First-principles data

crystal; symmetry; case; theory; result
Tl2MnGeTe4; I-42m, #121; face: (1 1 2); r2SCAN+rVV10; "surface energy weighted by Wulff facet area fractions 0.37 J m⁻²; percentage area of the main crystallographic form in the equilibrium habit 33 %; flatness of the crystal's equilibrium form 1; elongation of the Wulff shape 1.81; sphericity of the equilibrium crystal shape 0.92; formation energy E_f of 5 nm NPs -0.243 eV/atom"
ordered Cd0.75Zn0.25Se; P-43m, #215; neutral Se vacancy; r²SCAN; total magnetic moment change ΔM upon vacancy formation 0.00 μB
Mg3NiO4; Pm-3m, #221; -; r2SCAN+U+rVV10; theoretical min. direct gap 4.31 eV
CeRu2CP; Cmcm; (132) surface; r²SCAN; surface formation energy 1.8 J m⁻²
In2Ga4O9; P-3c1; neutral Ga vacancy; r²SCAN; total magnetic moment change ΔM upon vacancy formation 1 μB
W7Mo24Pt; Fm-3m, #225; -; PBEsol; "shear modulus of elasticity 128 GPa; Young's modulus 336 GPa"
YTi2N2; Immm, #71; -; r²SCAN; net magnetic moment μ 0.0 Bohr magnetons per atom
Ho3Te2(201) slab; Pnma, #62; -; r²SCAN; surface formation energy 0.8 J m⁻²